Computed values

According to DFT-r2SCAN, Al3Sc (Pm-3m, cubic) (L1_2 structure, uniaxial compression along [111], all other stress components relaxed) (remark: past the first instability in r2SCAN) has a shortest Al–Sc bond length at peak stress among bonds present in the unstrained crystal of 2.63 Å, a max. Al-Sc interatomic distance at max. stress (zero-strain neighbor list) of 3.12 Å, a d_min(Al–Al) at peak stress (neighbor pairs of the unstrained lattice) of 2.63 Å and a maximum Al-Al distance at maximum stress among pairs that are neighbors at zero strain of 3.12 Å.